We ran HSE06@PBE on the barium lanthanum bismuth chloride BaLaBiCl8 in C2, #5 and found that its calculated minimum direct band gap is 4.480 eV.
We ran PBE+D2 on GeSnO3 in Amm2, #38 and found that its calculated E_g is 1.1 eV.
When the sodium copper palladium fluoride Na4CuPdF8 in P-1, #2 ((100)-plane biaxial strain: +0.8%) is calculated with vdW-DF-cx, the net magnetic moment μ is 0.1 Bohr magnetons per atom.
We ran GGA-PBEsol on intermetallic WMo6 in Fmmm, #69 ((001)-plane biaxial strain: +1.5%) and found that its volume per atom is 16 Å³/atom.